{"compound": "amorphous SiO2 with 4.1 OH per nm²", "system": "band of the Hf-N stretch of N bonded to two C and Hf (one mode per cell) at the reacting site after the step (O)2Hf(NEtMe)2* + H2O → (O)2Hf(NEtMe)(OH)* + HNEtMe (earlier: Hf(NEtMe)4 binds at O-H and loses NEtMe as HNEtMe, then the grafted group loses NEtMe as HNEtMe to another O-H), 1.5 nm² cell", "method": "DFT (PBEsol)", "remark": "one small patch, and a learned potential made the glass; the product may have lower forms", "mean length of the stretching bonds [Å]": 1.996}
{"compound": "α-Al2O3", "system": "N_O–Ge_Al pair, charge +1, spin 1/2, about C1 symmetry", "method": "r²SCAN on HSE06 geometries", "net spin on all the Al atoms [electrons]": 0.02, "net spin on all the Ge atoms [electrons]": 0.00, "net spin on all the N atoms [electrons]": 0.79, "net spin on all the O atoms [electrons]": 0.19}
{"compound": "Ru(0001) with one hcp-bound O atom per four top-layer Ru atoms (2×2 periodicity)", "system": "C atom (in C2H6N; bonded to 3 H and N; C-N 1.47 Å) of the adsorbed product of the step Hf(NMe2)4 → Hf(NMe2)3* + NMe2*, coverage 0.99 per nm²", "method": "r²SCAN ΔSCF on r²SCAN+rVV10 geometries", "remark": "not checked against measurements; the product may have lower forms", "core-level C 1s binding-energy shift (relative to C bonded to 3 H and N in gaseous Hf(NMe2)4, a mean over 8 such atoms, after adding the adsorbate-free surface's work function) [eV]": -0.46, "initial-state part of the C 1s shift (relative to C bonded to 3 H and N in gaseous Hf(NMe2)4, a mean over 8 such atoms, after adding the adsorbate-free surface's work function) [eV]": 1.72, "final-state (screening) part of the C 1s shift (relative to C bonded to 3 H and N in gaseous Hf(NMe2)4, a mean over 8 such atoms, after adding the adsorbate-free surface's work function) [eV]": -2.18}
{"compound": "interstitial Ir in amorphous La2Si2O7", "system": "charge 0, mean over cells' lowest sites", "method": "DFT (r2SCAN)", "remark": "not checked against measurements; a learned potential made the glass", "solution energy (against bulk Ir) [eV]": 3.25, "solution energy (against a free Ir atom) [eV]": -3.85}
{"compound": "hexagonal SiC (4H, P6₃mc) with 3.0×10²¹ S atoms/cm³ occupying 6.25% of the C positions", "system": "periodic array of neutral dopants, site beside 4 Si (hexagonal), at the undoped r2SCAN lattice, site symmetry 3m", "method": "DFT (r2SCAN)", "remark": "not checked against measurements; the structure may be peculiar to so small a cell; another form is close in energy, and other methods may prefer it", "lattice strain along c if the cell were freed [%]": 1.236, "lattice strain perpendicular to c if the cell were freed [%]": 1.051, "linear lattice strain per dopant density [Å³]": 3.68, "computed change in the band gap from the dopants' lattice strain alone [eV]": -0.007}
{"compound": "pristine copper (111) substrate", "system": "Al atom (in AlCl2; bonded to 2 Cl, and to 3 Cu of the surface) of the adsorbed product of the step AlCl3 → AlCl2* + Cl*, coverage 1.14 per nm²", "method": "r²SCAN ΔSCF on r²SCAN+rVV10 geometries", "remark": "not checked against measurements; the product may have lower forms", "core-level Al 2p3/2 binding-energy shift (relative to Al bonded to 3 Cl in gaseous AlCl3, after adding the adsorbate-free surface's work function) [eV]": -4.23, "initial-state part of the Al 2p3/2 shift (relative to Al bonded to 3 Cl in gaseous AlCl3, after adding the adsorbate-free surface's work function) [eV]": -1.01, "final-state (screening) part of the Al 2p3/2 shift (relative to Al bonded to 3 Cl in gaseous AlCl3, after adding the adsorbate-free surface's work function) [eV]": -3.22}
{"compound": "Mg1 Se4 Zn3", "space_group": "P-43m, cubic", "system": "Ta_Mg center, an ordered alloy", "method": "r²SCAN with HSE06 band edges", "remark": "spin-orbit coupling matters here, and is left out; less sure for a partly filled d or f shell; an unsure finite-size correction; the host's gap may be too narrow", "transition level above valence band (+3/+2) [eV]": 0.69, "transition level below conduction band (+3/+2) [eV]": 1.95}
{"compound": "O vacancy near the SiO2/polar-GaN interfaces", "system": "6.1 Å into the amorphous SiO2 from interface 1, the Ga face, (0001), of GaN against SiO2, total charge +1, reaction: Si-H-Si → Si-Si + H on a nearby anion", "method": "hybrid DFT (HSE06)", "remark": "one path at one site in one model; the products have a lower arrangement; not checked against measurements", "reaction energy (final less initial state) [eV]": 1.24}
{"compound": "amorphous mixed oxide of indium, gallium and zinc in the atomic proportions 1:2:1", "system": "O atom (bonded to 2 In, 1 Ga and 1 Zn; 2.95 Å from the defect) at an O vacancy holding two H (charge +2; as one H on metal and a hydroxyl; the missing O was bonded to 1 In, 1 Ga and 1 Zn; nearest metals Zn at 1.9 Å, Ga at 2.1 Å, In at 2.9 Å, Ga at 3.3 Å and Ga at 3.3 Å)", "method": "LAK on r²SCAN geometries", "remark": "such values missed their lab check; a learned potential made the glass", "quadrupole coupling C_Q of ¹⁷O [MHz]": 4.04}
{"compound": "OH-terminated amorphous InGaZnO4 (6.9 OH nm⁻²)", "system": "N atom (in C11H24N3Zr; bonded to 2 C and Zr, and to Ga of the surface) of reacted ZrCp(NMe2)3 (turned into C11H24N3Zr (with H from the slab, on Ga and O)), coverage 0.86 per nm²", "method": "PBEsol ΔSCF on r²SCAN+rVV10 geometries", "remark": "not checked against measurements; one small patch, and a learned potential made the glass; the surface is metastable, as it has a lower form; other products may be lower", "core-level N 1s binding-energy shift (relative to N bonded to 2 C and Zr in gaseous ZrCp(NMe2)3, a mean over 3 such atoms) [eV]": 0.80}
{"compound": "monoclinic HfO2", "space_group": "P21/c, monoclinic", "system": "W_Hf–La_Hf pair, charge -1, spin 1, about C1 symmetry, nucleus: La with 7 O at 2.24 to 2.45 Å, part of the defect, 3.36 Å from the atom with the most spin", "method": "DD-PBE0 on HSE06 geometries", "net spin on the atom (in its Voronoi cell) [electrons]": 0.003}
{"compound": "surface reaction (CH3)3CNH2_ads → CH3C(CH3)CH3_ads + NH2_ads at the Hf/N-terminated (100) surface of HfN", "method": "rev-vdW-DF2", "remark": "this method missed its lab check", "activation barrier from the adsorbed reactant [eV]": 1.32, "energy of the transition state relative to the gas-phase reactant [eV]": 0.05}
{"compound": "Ni(PF3)4/Si2Cl6/H2 thermal ALD process for Ni2Si on Ni-terminated δ-Ni2Si(100) (indexed with b < a < c)", "system": "doses: 10 Pa for 2 s then 100 Pa for 10 s then 100 Pa for 10 s, with 5 s purges", "method": "a mean-field microkinetic model on rev-vdW-DF2 (worse than guessing on published processes)", "remark": "this model missed its lab check; growth from the precursor alone may be false; unlimited, CVD-like growth from an endless supply of gas, off the film's composition; not yet steady", "net Ni growth per cycle (200 °C) [atoms/nm²]": 0.50, "net Si growth per cycle (200 °C) [atoms/nm²]": 0.49, "net Ni growth per cycle (300 °C) [atoms/nm²]": 0.48, "net Si growth per cycle (300 °C) [atoms/nm²]": 0.47}
{"compound": "the reaction MoOCl3* → MoOCl2* + Cl* on Mo(110) precovered with 10.7 H per nm²", "system": "1.12 nm² cell", "method": "harmonic transition-state theory on RPBE//rev-vdW-DF2", "remark": "it may split as it lands; the barrier may be too low, as DFT didn't follow the whole path; may be too fast, as any rise to the separated fragments isn't counted", "log10 of the forward rate constant in s⁻¹ (200 °C)": 11.8, "log10 of the forward rate constant in s⁻¹ (300 °C)": 12.0, "log10 of the forward rate constant in s⁻¹ (400 °C)": 12.1}
{"compound": "Ga1 N1", "system": "Sc_Ga–Li_Ga pair, charge 0, spin 1, about Cs symmetry, nucleus: Ga with 4 N at 1.93 to 1.96 Å, 1.96 Å from the atom with the most spin, mean of 2 alike", "method": "PBEsol on HSE06 geometries", "remark": "the isotropic part lacks core polarization", "isotropic ⁶⁹Ga hyperfine coupling a [MHz]": -35.4, "axial ⁶⁹Ga hyperfine coupling b (A∥ = a + 2b) [MHz]": 1.07}
{"compound": "m-ZrO2", "system": "Ge_Zr–F_O pair, charge 0, spin 1/2, on the O site with 3 Zr at a mean 2.09 Å, about C1 symmetry, nucleus: Ge with 4 O at 1.83 to 2.23 Å, part of the defect and with the most spin", "method": "PBEsol on HSE06 geometries", "remark": "this charge is never the stable one; the isotropic part lacks core polarization", "isotropic ⁷³Ge hyperfine coupling a [MHz]": -999, "axial ⁷³Ge hyperfine coupling b (A∥ = a + 2b) [MHz]": -11.4}
{"compound": "reaction Ir(EtCp)(chd)(g) → Ir(s) + cyclo[C(CHCH3)CHCHCHCH](g) + C6H6(g) + 3/2 H2(g)", "system": "chd: 1,3-cyclohexadiene", "method": "RPBE//rev-vdW-DF2", "remark": "this method missed its lab check, putting depositions too far uphill", "electronic reaction energy [eV]": 0.16, "reaction free energy with each gas at 1 bar (200 °C) [eV]": -2.00, "reaction free energy with each gas at 1 bar (300 °C) [eV]": -2.37, "reaction free energy with each gas at 1 bar (400 °C) [eV]": -2.74}
{"compound": "Cd1 Te1", "system": "V_Cd–Na_Cd pair, in its lowest form at each charge", "method": "hybrid DFT (HSE06)", "remark": "the pair may not be bound; an unsure charge correction; not checked against measurements", "pressure coefficient of the transition level's height above the valence band (-1/-3) [meV/GPa]": -8, "pressure coefficient of the transition level's depth below the conduction band (-1/-3) [meV/GPa]": 94}
{"compound": "CF2 on P-dimer-terminated InP(100)-(2×2) with an H coverage of one per dimer", "system": "coverage 0.72 per nm², intact", "method": "rev-vdW-DF2//r²SCAN+rVV10", "remark": "not checked against measurements; at best metastable, as a reacted form is lower in r2SCAN+rVV10; a bond of the surface opens", "adsorption energy (negative if bound) [eV]": -1.48}
{"compound": "hydroxylated wurtzite ZnO(0001) with 5.6×10¹⁴ cm⁻² bridging OH groups", "system": "reaction O-SnCl3* + H2O → O-SnCl2(OH)* + HCl (co-reactant's ligand exchange; following O-H* + SnCl4 → O-SnCl3* + HCl; the grafted Sn is bonded to one O and one OH of the surface), 1.08 nm² cell", "method": "RPBE//r²SCAN+rVV10", "remark": "not checked against measurements; the polar slab has an unscreened field", "adsorption energy before reaction (negative if bound) [eV]": -0.80, "reaction energy (from the separated reactants to the separated products) [eV]": 0.49, "reaction energy (from the separated reactants to the separated products, at the best site found) [eV]": 0.05, "reaction energy (from the separated reactants to the adsorbed products, before desorption) [eV]": 0.23, "desorption energy of the gaseous product [eV]": 0.26}
{"compound": "initially bare cubic TaN(100), after adsorbing 7.8 O per nm²", "system": "0.77 nm² cell", "method": "r²SCAN+rVV10", "remark": "a rebuilt layer, which a real surface needn't reach; r2SCAN+rVV10's magnetism here may be an artefact; the starting surface has a lower form", "mean Bader charge (added O bonded to 2 Ta) [e]": -1.19, "mean O-Ta bond length (added O bonded to 2 Ta) [Å]": 1.938}
{"compound": "TaC", "space_group": "Fm-3m", "system": "Rh on C's site, rich limits set by the pure elements or spontaneous vacancies, ignoring other compounds", "method": "optB86b-vdW on r²SCAN geometries", "remark": "not checked against measurements", "solution energy (Ta-rich, Rh from bulk Rh) [eV]": 3.43, "solution energy (C-rich, Rh from bulk Rh) [eV]": 4.03}
{"compound": "pristine (111) facet of Rh", "system": "ordered monolayer of the amine C4H11N (R-NH2 → RNH2*, R = butyl), 4.6 molecules per nm², 2 per cell", "method": "optB88-vdW on rev-vdW-DF2 geometries", "remark": "not checked against measurements", "reaction energy per molecule (from the uncoated surface and the gas, negative if favourable) [eV]": -1.38}
{"compound": "removal of CO from gaseous Cr(CO)5(PH3) to leave Cr(CO)4(PH3)", "method": "ωB97M-V//ωB97X-D3(BJ)", "remark": "not checked against measurements", "bond dissociation energy at 0 K [eV]": 1.66}